First-principles data

| Formula | System | Method | Remark | Lowest principal elastic dipole moment at charge +2 and E_F = E_v (positive sign: defect expands the lattice) [eV] | Median eigenvalue of P_ij for q = +2 and E_F = E_v (positive = lattice expansion) [eV] | Most positive principal value of the elastic dipole tensor for charge state +2, Fermi level pinned at the VBM (positive for an expansive defect) [eV] |
|---|---|---|---|---|---|---|
| 4H-SiC | pair made of O incorporated on the C sublattice and O incorporated on the C sublattice, most stable geometry for each charge state | DFT (r2SCAN) | not checked against measurements | -14.6 | -4.7 | 25.8 |